Calculated properties

CaGeSiO5 in C2/c by r2SCAN shifted to the HSE06 gap => refractive index at 589 nm (along a) 1.76, refractive index at 589 nm (perpendicular to the ab plane) 1.77, refractive index at 589 nm (along b) 1.79
RbKAgBi in #38 by r2SCAN+rVV10 shifted to the HSE06 gap => refractive index at 589 nm (along a) 4.34, refractive index at 589 nm (along b) 3.45, refractive index at 589 nm (along c) 4.95
Li4MnCr3O8 in #12 by r2SCAN+U shifted to the HSE06 gap => refractive index at 589 nm (at 6° from a) 1.96, refractive index at 589 nm (nearly perpendicular to the ab plane) 2.12, refractive index at 589 nm (along b) 2.18
Bi4O5F2 in #2 by r2SCAN shifted to the HSE06 gap + spin-orbit coupling => refractive index at 589 nm (at 32° from a) 2.19, refractive index at 589 nm (at 56° from b) 2.32, refractive index at 589 nm (at 17° from c) 2.42
CuFe(NO)(CN)5 in I4mm by r2SCAN shifted to the HSE06 gap => refractive index at 589 nm (across c) 1.61, refractive index at 589 nm (along c) 1.77
C20H10La2O18 in P-1 by r2SCAN+rVV10 shifted to the HSE06 gap => refractive index at 589 nm (at 42° from c) 1.64, refractive index at 589 nm (at 30° from a) 1.87, refractive index at 589 nm (at 32° from b) 1.94
C18H19N in C2 by r2SCAN+rVV10 shifted to the HSE06 gap => refractive index at 589 nm (at 3° from a) 1.62, refractive index at 589 nm (along b) 1.83, refractive index at 589 nm (nearly perpendicular to the ab plane) 2.02
Na2Mn3Br6Cl2 in #166 by r2SCAN+U+rVV10 shifted to the HSE06 gap => refractive index at 589 nm (across c) 1.83, refractive index at 589 nm (along c) 1.82